DFT results

When MoVTe₄ (P6̄m2, No. 187) (biaxial ε∥ = +0.75%, (0001) plane) is calculated with rev-vdW-DF2, the magnetic moment per atom is 0.14 μB per atom.
When BaZrO₂Se (P4/mmm, No. 123) (at 5 GPa) is calculated with PBEsol, the calculated min. direct gap is 1.871 eV.
We ran BLYP on Ba₂ZrTiO₆ (P4/mmm, No. 123) (relaxed from P4/mmm) and found that its cell volume per atom is 14.6 Å³ per atom.
We ran vdW-DF-cx on WRuN (P4/nmm, No. 129) (ε_[100] = -2.4%, uniaxial) and found that its DOS near EF (about ±0.2 eV) is 0.719 states/eV per atom.
We ran PBE on Ni3Cu3Sn2 (R-3m) and found that its DOS near EF (about ±0.2 eV) is 0.431 states/eV per atom.
When Hf2CSi (Pmmn) (at 6 GPa) is calculated with r2SCAN+SOC, the DOS near EF (about ±0.2 eV) is 0.208 states/eV per atom.
We ran PBEsol on Ti₄C₃ (R3m, No. 160) (+2% strain along [0001], no Poisson relaxation) and found that its nearest-neighbor distance averaged over all atoms is 2.087 Å, its minimum first-shell distance around C is 2.049 Å and its d_max from C to its first coordination shell is 2.229 Å.
When Na₄Br₃Cl (Pm3̄m, No. 221) (at 0.5 GPa) is calculated with PET-OMAD-S+D3(BJ) (machine-learned potential), the cell volume per atom is 23.3 Å³ per atom.
We ran PET-MAD-S 1.6 (machine-learned potential) on Nb₅MoC₃B₃ (P3m1, No. 156) (remark: without LO-TO splitting) and found that its highest-frequency Γ mode without LO–TO splitting is 652 1/cm.
When a 2D sheet of antimony(III) sulfide is calculated with LDA, the electron band mass is 0.20 m₀.
We ran PBEsol on KLiSe₂ (P6₃/mmc, No. 194) and found that its cell volume per atom is 26.9 Å³ per atom.
We ran PET-MAD-S 1.6 (machine-learned potential) on In2AlSb3 (P3m1) (-1% uniaxial strain along [11-20]) and found that its strain energy is 0.614 meV atom⁻¹ and its uniaxial stress (+ tensile, − compressive) is -0.596 GPa.
We ran LDA on a 2D sheet of SnSSe and found that its ionization potential is 6.34 eV.
We ran RPBE on a sheet of PtZrTiS6 and found that its ionization potential is 6.07 eV.
When HgZnSSe (R3m, No. 160) (biaxial ε∥ = +1%, (0001) plane) is calculated with PBE, the strain energy is 1.022 meV atom⁻¹ and the average in-plane stress (tensile positive) is 0.828 GPa.
We ran PBEsol on AgAu₄Sn (P6̄m2, No. 187) and found that its calculated Eg is 0.00 eV.